ZnTe [F-43m], Mn replacing Zn (Mn(Zn)), energetically preferred configuration in each charge state by HSE06 (remark: not checked against measurements) => change in defect formation energy at -1.5% volumetric strain under hydrostatic deformation, charge state 0 31 meV, change in defect formation energy at +1.5% volumetric strain under hydrostatic deformation, charge state 0 -30 meV, formation enthalpy change of the defect in charge state 0 with -2% equibiaxial strain in the (001) plane 34 meV, formation enthalpy change of the defect in charge state 0 with +2% equibiaxial strain in the (001) plane -40 meV, ΔE^f (q = 0, σ ∥ [110], ε = -1%) 9 meV, ΔE^f (q = 0, σ ∥ [110], ε = +1%) -10 meV
HfSiO4 [I41/amd], Ti on Hf's site next to interstitial H, in its lowest form at each charge by HSE06 (remark: the supercell may bias an open shell's anisotropy; not checked against measurements) => change in defect formation energy at -1.5% volumetric strain under hydrostatic deformation, charge state 0 4 meV, change in defect formation energy at +1.5% volumetric strain under hydrostatic deformation, charge state 0 -13 meV, formation enthalpy change of the defect in charge state 0 with -2% equibiaxial strain in the (001) plane -8 meV, formation enthalpy change of the defect in charge state 0 with +2% equibiaxial strain in the (001) plane -59 meV, strain-induced shift in formation energy for the lowest-energy defect orientation, uniaxial stress along [100], -1% strain, q = 0 -22 meV, strain-induced shift in formation energy for the lowest-energy defect orientation, uniaxial stress along [100], +1% strain, q = 0 -36 meV
diamond-cubic Ge [Fd-3m], monovacancy complexed with substitutional As (V(Ge)–As(Ge)), energetically preferred configuration in each charge state by HSE06 (remark: the spin is unsure) => ΔE^f (q = -1, E_F = E_v, hydrostatic, ΔV/V_0 = -1.5%) -123 meV, ΔE^f (q = -1, E_F = E_v, hydrostatic, ΔV/V_0 = +1.5%) 101 meV, formation energy relative to the unstrained crystal at -2% biaxial strain in the (001) plane, most stable orientation, defect charge -1, Fermi energy at the valence band edge -395 meV, formation energy relative to the unstrained crystal at +2% biaxial strain in the (001) plane, most stable orientation, defect charge -1, Fermi energy at the valence band edge -64 meV, formation enthalpy change of the defect in charge state -1 with uniaxial loading along [110] to -1% strain, preferred orientation, Fermi energy at the valence-band edge -160 meV, formation enthalpy change of the defect in charge state -1 with uniaxial loading along [110] to +1% strain, preferred orientation, Fermi energy at the valence-band edge -36 meV
ordered Hf0.5Zr0.5O2 [Pc], W replacing Hf complexed with N replacing O (W(Hf)–N(O)), chemically ordered alloy, most stable configuration at every charge state by HSE06 (remark: the supercell may bias an open shell's anisotropy; not checked against measurements) => change in defect formation energy at -1.5% volumetric strain under hydrostatic deformation, charge state 0 30 meV, change in defect formation energy at +1.5% volumetric strain under hydrostatic deformation, charge state 0 -42 meV, formation enthalpy change of the defect in charge state 0 with -2% equibiaxial strain in the (001) plane 39 meV, formation enthalpy change of the defect in charge state 0 with +2% equibiaxial strain in the (001) plane -122 meV, ΔE^f (q = 0, σ ∥ [100], ε = -1%) 52 meV, ΔE^f (q = 0, σ ∥ [100], ε = +1%) -62 meV
m-ZrO2, Ti replacing Zr complexed with F replacing O (Ti(Zr)–F(O)), energetically preferred configuration in each charge state by HSE06 (remark: the supercell may bias an open shell's anisotropy; not checked against measurements) => ΔE^f (q = -1, E_F = E_v, hydrostatic, ΔV/V_0 = -1.5%) 18 meV, ΔE^f (q = -1, E_F = E_v, hydrostatic, ΔV/V_0 = +1.5%) -5 meV, change in defect formation energy at -2% biaxial strain in the (001) plane for charge state -1, with the Fermi level at the VBM 132 meV, change in defect formation energy at +2% biaxial strain in the (001) plane for charge state -1, with the Fermi level at the VBM -117 meV, strain-induced shift in formation energy for charge state q = -1 with E_F at the valence band maximum, uniaxial stress along [100], ε = -1% 48 meV, strain-induced shift in formation energy for charge state q = -1 with E_F at the valence band maximum, uniaxial stress along [100], ε = +1% -49 meV
α-Al2O3 [R-3c], Ge on Al's site next to Zn on Al's site, in its lowest form at each charge by HSE06 (remark: not checked against measurements) => change in defect formation energy at -1.5% volumetric strain under hydrostatic deformation, charge state 0 155 meV, change in defect formation energy at +1.5% volumetric strain under hydrostatic deformation, charge state 0 -150 meV, formation enthalpy change of the defect in charge state 0 with -2% equibiaxial strain in the (001) plane 363 meV, formation enthalpy change of the defect in charge state 0 with +2% equibiaxial strain in the (001) plane -348 meV, strain-induced shift in formation energy for the lowest-energy defect orientation, uniaxial stress along [100], -1% strain, q = 0 62 meV, strain-induced shift in formation energy for the lowest-energy defect orientation, uniaxial stress along [100], +1% strain, q = 0 -63 meV
hexagonal La2O3 [P-3m1], Ge on La's site next to N on O's site, in its lowest form at each charge by HSE06 (remark: not checked against measurements) => ΔE^f (q = +2, E_F = E_v, hydrostatic, ΔV/V_0 = -1.5%) 8 meV, ΔE^f (q = +2, E_F = E_v, hydrostatic, ΔV/V_0 = +1.5%) -24 meV, change in defect formation energy at -2% biaxial strain in the (001) plane for charge state +2, with the Fermi level at the VBM -232 meV, change in defect formation energy at +2% biaxial strain in the (001) plane for charge state +2, with the Fermi level at the VBM 276 meV, formation enthalpy change of the defect in charge state +2 with uniaxial loading along [100] to -1% strain, preferred orientation, Fermi energy at the valence-band edge -16 meV, formation enthalpy change of the defect in charge state +2 with uniaxial loading along [100] to +1% strain, preferred orientation, Fermi energy at the valence-band edge -46 meV
wurtzite GaN [P6_3mc], N interstitial complexed with Mn replacing Ga (N(i)–Mn(Ga)), energetically preferred configuration in each charge state by HSE06 (remark: not checked against measurements) => ΔE^f (q = -1, E_F = E_v, hydrostatic, ΔV/V_0 = -1.5%) 216 meV, ΔE^f (q = -1, E_F = E_v, hydrostatic, ΔV/V_0 = +1.5%) -212 meV, change in defect formation energy at -2% biaxial strain in the (001) plane for charge state -1, with the Fermi level at the VBM 438 meV, change in defect formation energy at +2% biaxial strain in the (001) plane for charge state -1, with the Fermi level at the VBM -569 meV, formation enthalpy change of the defect in charge state -1 with uniaxial loading along [100] to -1% strain, preferred orientation, Fermi energy at the valence-band edge 25 meV, formation enthalpy change of the defect in charge state -1 with uniaxial loading along [100] to +1% strain, preferred orientation, Fermi energy at the valence-band edge -134 meV
α-quartz SiO2 [P3221], vacancy of Si next to interstitial H, in its lowest form at each charge by HSE06 (remark: the supercell may bias an open shell's anisotropy; depends on the cell's size; not checked against measurements) => change in defect formation energy at -1.5% volumetric strain under hydrostatic deformation, charge state 0 -29 meV, change in defect formation energy at +1.5% volumetric strain under hydrostatic deformation, charge state 0 51 meV, formation enthalpy change of the defect in charge state 0 with -2% equibiaxial strain in the (001) plane 119 meV, strain-induced shift in formation energy for the lowest-energy defect orientation, uniaxial stress along [100], -1% strain, q = 0 -50 meV, strain-induced shift in formation energy for the lowest-energy defect orientation, uniaxial stress along [100], +1% strain, q = 0 -79 meV
ZB GaAs, Be replacing Ga complexed with an As-on-Ga antisite (Be(Ga)–As(Ga)), energetically preferred configuration in each charge state by HSE06 => ΔE^f (q = -1, E_F = E_v, hydrostatic, ΔV/V_0 = -1.5%) -21 meV, ΔE^f (q = -1, E_F = E_v, hydrostatic, ΔV/V_0 = +1.5%) 17 meV, formation energy relative to the unstrained crystal at -2% biaxial strain in the (001) plane, most stable orientation, defect charge -1, Fermi energy at the valence band edge -142 meV, formation energy relative to the unstrained crystal at +2% biaxial strain in the (001) plane, most stable orientation, defect charge -1, Fermi energy at the valence band edge -136 meV, formation enthalpy change of the defect in charge state -1 with uniaxial loading along [110] to -1% strain, preferred orientation, Fermi energy at the valence-band edge -86 meV, formation enthalpy change of the defect in charge state -1 with uniaxial loading along [110] to +1% strain, preferred orientation, Fermi energy at the valence-band edge -48 meV
m-HfO2, In replacing Hf complexed with F replacing O (In(Hf)–F(O)), energetically preferred configuration in each charge state by HSE06 (remark: not checked against measurements) => ΔE^f (q = -2, E_F = E_v, hydrostatic, ΔV/V_0 = -1.5%) 163 meV, ΔE^f (q = -2, E_F = E_v, hydrostatic, ΔV/V_0 = +1.5%) -133 meV, change in defect formation energy at -2% biaxial strain in the (001) plane for charge state -2, with the Fermi level at the VBM 101 meV, change in defect formation energy at +2% biaxial strain in the (001) plane for charge state -2, with the Fermi level at the VBM -137 meV, strain-induced shift in formation energy for charge state q = -2 with E_F at the valence band maximum, uniaxial stress along [100], ε = -1% 37 meV, strain-induced shift in formation energy for charge state q = -2 with E_F at the valence band maximum, uniaxial stress along [100], ε = +1% -50 meV
cubic GaSb, vanadium replacing Ga, energetically preferred configuration in each charge state by HSE06 (remark: not checked against measurements) => ΔE^f (q = -1, E_F = E_v, hydrostatic, ΔV/V_0 = -1.5%) 26 meV, ΔE^f (q = -1, E_F = E_v, hydrostatic, ΔV/V_0 = +1.5%) -27 meV, formation energy relative to the unstrained crystal at -2% biaxial strain in the (001) plane, most stable orientation, defect charge -1, Fermi energy at the valence band edge -82 meV, formation energy relative to the unstrained crystal at +2% biaxial strain in the (001) plane, most stable orientation, defect charge -1, Fermi energy at the valence band edge -236 meV, formation enthalpy change of the defect in charge state -1 with uniaxial loading along [110] to -1% strain, preferred orientation, Fermi energy at the valence-band edge -67 meV, formation enthalpy change of the defect in charge state -1 with uniaxial loading along [110] to +1% strain, preferred orientation, Fermi energy at the valence-band edge -80 meV
B3 AlAs, Ti replacing Al (Ti(Al)), energetically preferred configuration in each charge state by HSE06 (remark: not checked against measurements) => ΔE^f (q = -1, E_F = E_v, hydrostatic, ΔV/V_0 = -1.5%) 66 meV, ΔE^f (q = -1, E_F = E_v, hydrostatic, ΔV/V_0 = +1.5%) -67 meV, formation energy relative to the unstrained crystal at -2% biaxial strain in the (001) plane, most stable orientation, defect charge -1, Fermi energy at the valence band edge 4 meV, formation energy relative to the unstrained crystal at +2% biaxial strain in the (001) plane, most stable orientation, defect charge -1, Fermi energy at the valence band edge -233 meV, formation enthalpy change of the defect in charge state -1 with uniaxial loading along [110] to -1% strain, preferred orientation, Fermi energy at the valence-band edge -41 meV, formation enthalpy change of the defect in charge state -1 with uniaxial loading along [110] to +1% strain, preferred orientation, Fermi energy at the valence-band edge -56 meV
fluorite CaF2, interstitial H atom complexed with Y replacing Ca (H(i)–Y(Ca)), energetically preferred configuration in each charge state by HSE06 (remark: not checked against measurements) => change in defect formation energy at -1.5% volumetric strain under hydrostatic deformation, charge state 0 21 meV, change in defect formation energy at +1.5% volumetric strain under hydrostatic deformation, charge state 0 -19 meV, strain-induced change in formation energy of the defect in charge state 0, most favourable orientation, (001) biaxial strain of -2% 19 meV, strain-induced change in formation energy of the defect in charge state 0, most favourable orientation, (001) biaxial strain of +2% -68 meV, strain-induced shift in formation energy for the lowest-energy defect orientation, uniaxial stress along [110], -1% strain, q = 0 4 meV, strain-induced shift in formation energy for the lowest-energy defect orientation, uniaxial stress along [110], +1% strain, q = 0 -8 meV
cubic Y2O3 [Ia-3], Ca on Y's site next to a vacancy of O, in its lowest form at each charge by HSE06 (remark: not checked against measurements) => ΔE^f (q = -1, E_F = E_v, hydrostatic, ΔV/V_0 = -1.5%) 59 meV, ΔE^f (q = -1, E_F = E_v, hydrostatic, ΔV/V_0 = +1.5%) -67 meV, formation energy relative to the unstrained crystal at -2% biaxial strain in the (001) plane, most stable orientation, defect charge -1, Fermi energy at the valence band edge 13 meV, formation energy relative to the unstrained crystal at +2% biaxial strain in the (001) plane, most stable orientation, defect charge -1, Fermi energy at the valence band edge -184 meV, formation enthalpy change of the defect in charge state -1 with uniaxial loading along [110] to -1% strain, preferred orientation, Fermi energy at the valence-band edge -3 meV, formation enthalpy change of the defect in charge state -1 with uniaxial loading along [110] to +1% strain, preferred orientation, Fermi energy at the valence-band edge -44 meV
cubic Sc2O3, O vacancy complexed with N replacing O (V(O)–N(O)), energetically preferred configuration in each charge state by HSE06 (remark: the supercell may bias an open shell's anisotropy; not checked against measurements) => change in defect formation energy at -1.5% volumetric strain under hydrostatic deformation, charge state 0 44 meV, change in defect formation energy at +1.5% volumetric strain under hydrostatic deformation, charge state 0 -49 meV, strain-induced change in formation energy of the defect in charge state 0, most favourable orientation, (001) biaxial strain of -2% 31 meV, strain-induced change in formation energy of the defect in charge state 0, most favourable orientation, (001) biaxial strain of +2% -104 meV, strain-induced shift in formation energy for the lowest-energy defect orientation, uniaxial stress along [110], -1% strain, q = 0 -3 meV, strain-induced shift in formation energy for the lowest-energy defect orientation, uniaxial stress along [110], +1% strain, q = 0 -33 meV
wurtzite ZnO [P63mc], N on O's site next to Na on Zn's site, in its lowest form at each charge by HSE06 (remark: not checked against measurements) => ΔE^f (q = +2, E_F = E_v, hydrostatic, ΔV/V_0 = -1.5%) 346 meV, ΔE^f (q = +2, E_F = E_v, hydrostatic, ΔV/V_0 = +1.5%) -353 meV, change in defect formation energy at -2% biaxial strain in the (001) plane for charge state +2, with the Fermi level at the VBM 516 meV, change in defect formation energy at +2% biaxial strain in the (001) plane for charge state +2, with the Fermi level at the VBM -623 meV, formation enthalpy change of the defect in charge state +2 with uniaxial loading along [100] to -1% strain, preferred orientation, Fermi energy at the valence-band edge 87 meV, formation enthalpy change of the defect in charge state +2 with uniaxial loading along [100] to +1% strain, preferred orientation, Fermi energy at the valence-band edge -80 meV
zinc-blende GaP, Ga vacancy complexed with Mg replacing Ga (V(Ga)–Mg(Ga)), energetically preferred configuration in each charge state by HSE06 (remark: the pair may not be bound; not checked against measurements) => ΔE^f (q = -3, E_F = E_v, hydrostatic, ΔV/V_0 = -1.5%) -69 meV, ΔE^f (q = -3, E_F = E_v, hydrostatic, ΔV/V_0 = +1.5%) 24 meV, formation energy relative to the unstrained crystal at -2% biaxial strain in the (001) plane, most stable orientation, defect charge -3, Fermi energy at the valence band edge -524 meV, formation energy relative to the unstrained crystal at +2% biaxial strain in the (001) plane, most stable orientation, defect charge -3, Fermi energy at the valence band edge -461 meV, formation enthalpy change of the defect in charge state -3 with uniaxial loading along [110] to -1% strain, preferred orientation, Fermi energy at the valence-band edge -294 meV, formation enthalpy change of the defect in charge state -3 with uniaxial loading along [110] to +1% strain, preferred orientation, Fermi energy at the valence-band edge -113 meV
wurtzite AlN [P63mc], Y on Al's site next to Zn on Al's site, in its lowest form at each charge by HSE06 (remark: not checked against measurements) => ΔE^f (q = +1, E_F = E_v, hydrostatic, ΔV/V_0 = -1.5%) 322 meV, ΔE^f (q = +1, E_F = E_v, hydrostatic, ΔV/V_0 = +1.5%) -318 meV, change in defect formation energy at -2% biaxial strain in the (001) plane for charge state +1, with the Fermi level at the VBM 585 meV, formation enthalpy change of the defect in charge state +1 with uniaxial loading along [100] to -1% strain, preferred orientation, Fermi energy at the valence-band edge 60 meV, formation enthalpy change of the defect in charge state +1 with uniaxial loading along [100] to +1% strain, preferred orientation, Fermi energy at the valence-band edge -138 meV
α-quartz GeO2 [P3_121], Hf replacing Ge complexed with F replacing O (Hf(Ge)–F(O)), energetically preferred configuration in each charge state by HSE06 (remark: not checked against measurements) => ΔE^f (q = +1, E_F = E_v, hydrostatic, ΔV/V_0 = -1.5%) 46 meV, ΔE^f (q = +1, E_F = E_v, hydrostatic, ΔV/V_0 = +1.5%) -48 meV, change in defect formation energy at -2% biaxial strain in the (001) plane for charge state +1, with the Fermi level at the VBM 82 meV, change in defect formation energy at +2% biaxial strain in the (001) plane for charge state +1, with the Fermi level at the VBM -72 meV, formation enthalpy change of the defect in charge state +1 with uniaxial loading along [100] to -1% strain, preferred orientation, Fermi energy at the valence-band edge -35 meV, formation enthalpy change of the defect in charge state +1 with uniaxial loading along [100] to +1% strain, preferred orientation, Fermi energy at the valence-band edge -40 meV
4H-SiC, B replacing C complexed with Al replacing Si (B(C)–Al(Si)), energetically preferred configuration in each charge state by HSE06 (remark: not checked against measurements) => ΔE^f (q = -1, E_F = E_v, hydrostatic, ΔV/V_0 = -1.5%) 183 meV, ΔE^f (q = -1, E_F = E_v, hydrostatic, ΔV/V_0 = +1.5%) -182 meV, change in defect formation energy at -2% biaxial strain in the (001) plane for charge state -1, with the Fermi level at the VBM 286 meV, change in defect formation energy at +2% biaxial strain in the (001) plane for charge state -1, with the Fermi level at the VBM -492 meV, formation enthalpy change of the defect in charge state -1 with uniaxial loading along [100] to -1% strain, preferred orientation, Fermi energy at the valence-band edge -21 meV, formation enthalpy change of the defect in charge state -1 with uniaxial loading along [100] to +1% strain, preferred orientation, Fermi energy at the valence-band edge -155 meV
CuAu-I ordered In0.5Ga0.5As [P-4m2], C replacing As complexed with C replacing As (C(As)–C(As)), chemically ordered alloy, most stable configuration at every charge state by HSE06 (remark: not checked against measurements) => ΔE^f (q = +2, E_F = E_v, hydrostatic, ΔV/V_0 = -1.5%) -40 meV, ΔE^f (q = +2, E_F = E_v, hydrostatic, ΔV/V_0 = +1.5%) 21 meV, change in defect formation energy at -2% biaxial strain in the (001) plane for charge state +2, with the Fermi level at the VBM 64 meV, change in defect formation energy at +2% biaxial strain in the (001) plane for charge state +2, with the Fermi level at the VBM -63 meV, ΔE_form (-1% strain, uniaxial stress ∥ [100] of tetragonal cell, q = +2, E_F at VBM, most stable orientation) 76 meV, ΔE_form (+1% strain, uniaxial stress ∥ [100] of tetragonal cell, q = +2, E_F at VBM, most stable orientation) 15 meV
beta-Ga2O3, Sn replacing Ga complexed with Be replacing Ga (Sn(Ga)–Be(Ga)), energetically preferred configuration in each charge state by HSE06 (remark: the supercell may bias an open shell's anisotropy; not checked against measurements) => ΔE^f (q = +1, E_F = E_v, hydrostatic, ΔV/V_0 = -1.5%) -7 meV, ΔE^f (q = +1, E_F = E_v, hydrostatic, ΔV/V_0 = +1.5%) 2 meV, change in defect formation energy at -2% biaxial strain in the (001) plane for charge state +1, with the Fermi level at the VBM -89 meV, change in defect formation energy at +2% biaxial strain in the (001) plane for charge state +1, with the Fermi level at the VBM 164 meV, strain-induced shift in formation energy for charge state q = +1 with E_F at the valence band maximum, uniaxial stress along [100], ε = -1% -17 meV, strain-induced shift in formation energy for charge state q = +1 with E_F at the valence band maximum, uniaxial stress along [100], ε = +1% 18 meV
c-Si, substitutional Pt complexed with substitutional C (Pt(Si)–C(Si)), energetically preferred configuration in each charge state by HSE06 => change in defect formation energy at -1.5% volumetric strain under hydrostatic deformation, charge state 0 -264 meV, change in defect formation energy at +1.5% volumetric strain under hydrostatic deformation, charge state 0 255 meV, strain-induced change in formation energy of the defect in charge state 0, most favourable orientation, (001) biaxial strain of -2% -503 meV, strain-induced change in formation energy of the defect in charge state 0, most favourable orientation, (001) biaxial strain of +2% 386 meV, strain-induced shift in formation energy for the lowest-energy defect orientation, uniaxial stress along [110], -1% strain, q = 0 -173 meV, strain-induced shift in formation energy for the lowest-energy defect orientation, uniaxial stress along [110], +1% strain, q = 0 30 meV